Calculated properties

| compound | symmetry | case | functional | remark | result |
|---|---|---|---|---|---|
| thermal ALD of Rh on Rh(111) from [RhCl(PF3)2]2, then CH3CH(CH3)OH | - | doses: 10 Pa for 2 s then 100 Pa for 10 s, with 5 s purges | a mean-field microkinetic model on optB88-vdW//rev-vdW-DF2 (worse than guessing on published processes) | this model missed its lab check; no growth of Rh; that may be false, as this functional puts deposition too far uphill | net areal density of Rh atoms added per cycle at 300 °C 0.028 atoms/nm² |
| hydroxylated α-cristobalite SiO₂(101) (4.9 OH/nm², single silanols) | - | etch step (*NH)SiF(CH3)2 + HF(g) + NH3(g) → *NH2 + NH3(g) + SiF2(CH3)2(g) (HF breaking the last Si-N back bond, with NH3 as the proton's relay), computational cell spanning 1.63 nm² in the surface plane | HSE06-D3(BJ)//r2SCAN+rVV10 with a ωB97M-V cluster correction | r2SCAN+rVV10 missed its lab check on barriers; a higher saddle may lie on the way; a proton is already shared or passed in the adsorbed state | barrier height ΔE‡ above the adsorbed pre-reaction complex 0.61 eV; largest forward energy span between any two states of the reaction profile, including desorption 0.99 eV |
| silicon carbide | #186 | WZ, (101̄0)[1̄21̄0] shear loading, other σ_ij = 0 | DFT (r2SCAN) | - | strain energy at 1.4% shear strain 1.4 meV atom⁻¹; strain energy at 3.5% shear strain 8.4 meV atom⁻¹; strain energy at 7% shear strain 33.5 meV atom⁻¹; strain energy at 10.5% shear strain 74.5 meV atom⁻¹; strain energy at 14% shear strain 129.8 meV atom⁻¹; strain energy at 17.5% shear strain 198.0 meV atom⁻¹ |
| reaction MoCp2Cl2(g) + 1/2 Si2H6(g) → Mo(s) + 2 CpH(g) + SiCl2(g) + 1/2 H2(g) | - | - | r2SCAN+rVV10//rev-vdW-DF2 | this method missed its lab check, putting depositions too far uphill | reaction energy without zero-point or thermal corrections 1.39 eV; reaction free energy ΔG(T = 200 °C, p_i = 1 bar for each gas) -0.25 eV; reaction free energy ΔG(T = 300 °C, p_i = 1 bar for each gas) -0.58 eV; reaction free energy ΔG(T = 400 °C, p_i = 1 bar for each gas) -0.90 eV |
| elementary step HCOOH* → HCOO* + H* on EtCp-covered Ru(101̄5) (1.8 EtCp nm⁻²) | - | 1.69 nm² of surface per periodic cell | harmonic transition-state theory on optB88-vdW//rev-vdW-DF2 | the same calculation in rev-vdW-DF2 missed its lab check on clean surfaces' barriers | log₁₀(k_−1/s⁻¹), reverse step, per site with θ = 1 for each reacting adsorbate, T = 300 °C -1.7 |
| non-crystalline Si₂N₂O | - | reaction Si-N + CH3OH → Si-OCH3 + H-N of one molecule with one Si-N bond, one reaction site chosen for its low-lying saddle point, scissile bond 1.72 Å, target Si with a first shell of 1 O and 3 N, leaving N shared by 3 Si at 87° and 122° to the scissile bond | r2SCAN on r2SCAN+rVV10 geometries | the same calculation in r2SCAN+rVV10 missed its lab check on reaction energies; a learned potential made the glass; the attacked bond doesn't fully break | product-state energy with the free molecule plus empty glass as the zero of energy (negative = more stable) 0.71 eV |
| splitting of surface-bound SiHCl₃ into adsorbed SiCl₃ and one hydrogen adatom on the silicon-terminated (112) face of tetragonal WSi₂ precovered with 8.0 chlorine atoms per square nanometer | - | 1.24 nm² of surface per periodic cell | rev-vdW-DF2 | this method missed its lab check on clean surfaces' barriers; the surface itself rearranges; counts from the reactant's rearranged layer; the top may be too high, as its layer is in a higher form than the reactant's; may include a further rebuilding of the surface; it binds differently on the clean surface | ΔE_TS relative to the clean surface (gas-phase reference for both) 2.49 eV |
| wurtzite gallium(III) nitride | - | pair made of a Li dopant on a Ga site and a Ca dopant on a Ga site, charge -2, spin 1/2, about Cs symmetry, nucleus: Ga with 4 N at 1.94 to 1.96 Å, 3.35 Å from the atom with the most spin | PBEsol on HSE06 geometries | the isotropic part lacks core polarization | Fermi contact term for ⁶⁹Ga -8.18 MHz; ⁶⁹Ga anisotropic hyperfine parameter b (A∥ = a + 2b) 0.47 MHz |
| clean β-Ga₂O₃(010) | - | reaction Ga* + Hhfac(g) → Ga(hfac)* + H* (on O) at a top Ga atom (originally bonded to 3 O), simulation cell with a 1.37 nm² cross-section parallel to the surface | RPBE//r2SCAN+rVV10 | not checked against measurements; a state may be metastable; the surface is metastable, as it has a lower form | reaction energy of ligand uptake -1.81 eV |
| MgCp2 adsorbed on a free monolayer of h-BN | - | intact molecule, surface coverage 0.74 nm^-2 | r2SCAN+rVV10 | - | net charge of the adsorbed species by Bader partitioning 0.02 e; vacuum level shift ΔE_vac due to adsorption -0.07 eV |
| cobalt monosilicide | #198 | S interstitial, energetically most favorable site, S supplied by H₂S precursor, H₂ given off | r2SCAN+rVV10 on rescaled r2SCAN geometries | not checked against measurements; the small cell strains the interstitial, raising its energy | E_sol (no ZPE) 7.13 eV; solution energy E_sol with r²SCAN ZPE 7.08 eV |
| cubic yttrium(III) oxide | #206 | pair made of the H interstitial and a N dopant on an O site, charge -1, spin 1/2, about C1 symmetry, nucleus: Y with 6 O at 2.24 to 2.39 Å, 3.75 Å from the atom with the most spin | DD-PBE0 on HSE06 geometries | this charge is never the stable one | net unpaired spin inside the atomic Voronoi polyhedron 0.147 electrons |
| the aqueous reaction H2O + Al(OH)2(NHAlF2(H2O))(H2O) → Al(OH)2(NH2)(H2O) + AlF2(OH)(H2O) | - | undissociated molecules at 1 mol/L in pure water, no explicit solvent | ωB97M-V/C-PCM//B3LYP-D4 | checked against only a few measurements | reaction free energy at 25 °C -25.2 kJ mol⁻¹ |
| anatase TiO₂(001) hydroxylated to 4.7 terminal OH groups/nm² | - | Cl atom (bonded to Hf) of intact adsorbed HfCl4, at a coverage of 0.78/nm² | r2SCAN on r2SCAN+rVV10 geometries | the real surface's full reconstruction is left out | Bader charge on Cl in the ground state -0.61 e; Q_Bader of Cl (final state, incl. core-hole charge) 0.10 e; ΔN_Bader of the adsorbate (core-hole state minus ground state, overestimates charge transfer) 0.24 |
| diffusion of the pair of substitutional Si and a vacancy on Al sites in bulk CsCl-type IrAl | - | - | DFT (r2SCAN) | not checked against measurements | E_m 2.63 eV |
| substitutional nitrogen (N_O) with additional hydrogen near the a-HfO₂/a-InGaZn₄O₇ heterointerface | - | depth in a-InGaZn₄O₇ = 2.7 Å, relative to interface 1 | hybrid DFT (HSE06) | one site in one model; shallow levels aren't counted; the passivant doesn't stay bonded at the defect; includes a wider rearrangement of the stack; a more oxidized form may be more stable; its depth differs with its charge | lowest-formation-energy charge state with the Fermi level at the valence band edge of amorphous InGaZn₄O₇ 6 e |
| amorphous InGaZnO₄ (a-InGaZnO₄) | - | In atom (neighbours O at 2.08, 2.12, 2.23, 2.33 and 2.35 Å; nearest metal Ga at 2.83 Å; 3.31 Å from the defect) with the most spin in its sphere at an O vacancy holding one H (charge 0; as H on metal; the missing O was bonded to 1 In, 2 Ga and 1 Zn; nearest metals Ga at 1.8 Å, Zn at 2.1 Å, In at 2.3 Å, Ga at 2.4 Å and In at 3.3 Å) | LAK on r2SCAN geometries | not checked against measurements; a learned potential made the glass; it may ionize in a larger cell; the isotropic part lacks core polarization; this form is never the stable one in HSE06 | ¹¹⁵In hyperfine tensor average (A_xx + A_yy + A_zz)/3 3278 MHz; ¹¹⁵In A-tensor principal value (smallest by absolute value) 3212 MHz; principal value of A(¹¹⁵In) with the second-largest magnitude 3214 MHz; largest-magnitude principal value of the ¹¹⁵In hyperfine tensor 3408 MHz |
| (2×1)-reconstructed Si(100) surface with each dimer atom capped by one F | - | surface Si atom (bonded to 3 Si, and to O of the adsorbate; 1.5 Å below the adsorbate-free surface's top heavy atom) beside reacted Si(OEt)4 (split into C6H15FO3Si (with F from the slab, with no bond to the surface) and C2H5O (on Si)), at a coverage of 0.85/nm² | r2SCAN on r2SCAN+rVV10 geometries | other products may be lower | Bader charge on Si in the ground state 1.04 e; Q_Bader of Si (final state, incl. core-hole charge) -0.15 e |
| wurtzite aluminum nitride | #186 | pair made of a N monovacancy and a Si dopant on an Al site, total spin moment of 0 μB in the -2 charge state and 1 μB in the -3 charge state | hybrid DFT (HSE06) | one charge is never the lowest (negative U) | (2-/3-) level relative to the valence band maximum 5.13 eV; (2-/3-) level's depth below the conduction band minimum 0.46 eV |
| CH₃N(CH₃)CH₂CHNCH₃ adsorbed on the Al-terminated Ni₂Al₃(101̄1) surface | - | - | rev-vdW-DF2 | this method missed its lab check | adsorption energy (negative values indicate binding) -3.04 eV; E_f [CH₄(g)/NH₃(g)/H₂(g) reference] 2.96 eV |
| monoclinic ZrO2 | P21/c | Nb on Zr's site next to a vacancy of O, charge 0, spin 1/2, on the O site with 4 Zr at a mean 2.21 Å, about C1 symmetry, nucleus: Zr with 6 O at 2.03 to 2.31 Å, 3.35 Å from the atom with the most spin | DD-PBE0 on HSE06 geometries | hardly checked against measurements for such a metal; the isotropic part is numerically unsure by about 3 MHz; the isotropic part lacks core polarization | a_iso(⁹¹Zr) 8.23 MHz |
| CHOH adsorbed on Ir(111) precovered with 2.5 Me-amd per nm² | - | 1.61 nm² cell, Me-amd: N,N'-dimethylacetamidinate | rev-vdW-DF2 | this method missed its lab check on clean surfaces; the clean surface's cell may differ in width | ΔE_ads relative to the clean surface (positive = weaker adsorption) 0.19 eV |
| hydroxylated monoclinic HfO₂(001) slab carrying 7.6 bridging OH groups per square nanometer | - | band of the bend of OH bonded to two Hf (the 4th highest in wavenumber of 4 such; one mode per cell) at the reacting site after the step O-H* + MoO2Cl2 → O-MoO2Cl* + HCl, cell covering 1.1 square nanometres | r2SCAN+rVV10 | such values missed their lab check in r2SCAN+rVV10; the product may have lower forms | harmonic frequency 670 cm^-1; harmonic wavenumber with deuterium substituted for hydrogen 527 cm^-1 |
| amorphous In-Ga-Zn-O (In:Ga:Zn = 3:1:1) | - | In atom (bonded to 6 O; to 5 O without the defect; 2.77 Å from the defect) at interstitial H (charge -1; as a hydroxyl; nearest metals Ga at 2.6 Å, Ga at 2.7 Å, In at 2.7 Å, In at 2.8 Å and In at 3.2 Å) | DFT (r2SCAN) | not checked against measurements; a learned potential made the glass; metals trap two of the electrons, and in HSE06 such forms are almost never as stable as charge +1; without the cell's charged background, about 0.2 eV higher per unit of positive charge; with the core hole its sign may differ | In 1s binding energy shift in the initial-state approximation, relative to the In mean in the pristine film -0.10 eV; initial-state In 1s core-level binding energy shift relative to the same atom in the defect-free structure -0.48 eV |